Computed values

SnTiF₆ [Fm-3m] was studied in r²SCAN (remark: doubtful), where its me* equals 5.15 m_e.